Calculated properties

Q: What does vdW-DF-C09 give for tetragonal Si1 Sn7 [P4̄m2, no. 115]?
A: The calculated energy band gap is 0.00 eV.

Q: What does DFT-r2SCAN give for a neutral Li vacancy in Na2LiRhH6 [P-3m1] (60-atom cell)?
A: The mean outward NN displacement Δr around the defect is -0.080 Å and the largest displacement magnitude among host-lattice atoms is 0.105 Å.

Task: estimate the DFT-r2SCAN result for rhombohedral Ti (112̄0) [R3̄m, no. 166] (film 7.2 angstroms in thickness).
Answer: mean distance to the closest neighbouring atom 2.749 Å, distance between the top and bottom atomic planes of the slab 5.627 Å and minimum distance between any two atoms 2.692 Å

Task: estimate the HSEsol result for the (100) surface of MgZnSe2 [Pmn21] (8.2 Å film) (remark: doubtful: it includes the strain energy of another functional's geometry).
Answer: surface energy γ 0.47 J m-2